Crystal  Symmetry  experiment  Method  Remark  Result
U2N2S  #164  -  r²SCAN  -  crystal density 10.49 g/cm^3; energy relative to the most stable decomposition products -121 meV/atom; cohesion energy 6.58 eV atom⁻¹; Fermi-level density of states 0.81 per eV per atom
Ba3Sb2O8  #166  -  r²SCAN  -  compression modulus 73 GPa
Cd2Zn2Te3Se  #5  -  HSE  -  calculated bandgap energy 1.8 eV
MnNi2  Cmmm  -  r²SCAN  the magnetic order is undecided  net magnetization 1.6 μB/atom
tetragonal Heusler Rh2FeSn  -  -  the RPA on formation and cohesion (on r²SCAN's orbitals)  from white Sn  formation energy from exact exchange plus RPA correlation (EXX+RPA) -0.449 eV atom⁻¹
calcium pyroniobate  #63  Ca2Nb2O7 (phase not stated): band gap 4.3 eV (powder)  TASK  -  calculated bandgap energy 3.2 eV
HgZnSeS  #160  -  r²SCAN+rVV10  -  net magnetization 0.0 μB/atom
ErNiRu  #74  -  PBEsol+DMFT at 600 K with a fixed double counting, paramagnetic  4f levels left out; 4f moments left out  Eg (DMFT, paramagnetic) 0.0 eV; DMFT mass enhancement 1/Z 1.26; Sommerfeld coefficient γ per formula unit from DMFT 7.8 mJ/(mol K²); instantaneous local moment (DFT+DMFT) 1.512 Bohr magnetons; long-time local moment from DMFT 0.10 Bohr magnetons